First-principles data

With r2SCAN+D3, we obtain for zinc-blende CdSe (space group F-43m) an aggregate shear modulus of 14.8 GPa, an E (polycrystalline average) of 40.7 GPa, an orientation-averaged Poisson's ratio of 0.374, a C11 of 64.6 GPa, a C12 of 48.4 GPa and a C13 of 48.4 GPa. Experiment gives CdSe (F-43m) a Young's modulus of 53 GPa (film, on GaSb (211)B substrate, nanoindentation). Experiment gives CdSe (P63mc) a shear modulus of 15 GPa (polycrystal, 298 K) and a Poisson's ratio of 0.37.